DFT results

r2SCAN+rVV10 with independent particles and HSE06's gap, where absorption reaches 1 per μm run on ThBa10Te24 (space group No. 89) (remark: by direct transitions alone, 1.03 eV above the indirect gap) finished: optical absorption edge taken at α = 1 μm⁻¹ = 1.85 eV
DFT-r2SCAN run on Li2GaC3 (space group P-3m1), (0001) surface (remark: perhaps lowered by a distortion) finished: surface energy = 0.3 J m-2
DD-RSH-CAM run on Si17C18 (space group No. 146) finished: calculated E_g = 3.1 eV
DFT-r2SCAN run on YCo3O6 (space group P21/c) finished: ρ_calc = 6.27 g/cm^3, energy above the convex hull of competing phases = 7 meV/atom, cohesion energy = 5.50 eV atom⁻¹